{"formula": "C-type scandium sesquioxide", "case": "barium substituting for scandium (Ba_Sc), site 8a, first coordination shell 6 × O, average site–O distance 2.12 Å", "xc": "DFT (r2SCAN)", "Bader charge of the Ba atom (defect charge +1) [e]": 1.51, "Bader charge of the Ba atom (defect charge -1) [e]": 1.48}